DFT results

Crystal & Case & Method & Si–Si(leaving group) Wiberg bond index & Intrinsic atomic orbital (IAO) charge on the Si center [e] & Leaving Si atom charge (IAO) [e] & Wiberg bond index (WBI) for the new Si-F bond \\
\hline
first intermediate in the aqueous cleavage of the Si-Si bond of Si(OH)3-Si(GeH3)3 (a cluster model of SiGe) by F⁻ & 3 further explicit waters, etchant at 1 mol/L, associative path; at this point: adduct & ωB97M-V/SMD//B3LYP-D4 & 0.82 & 1.61 & -0.15 & 0.40 \\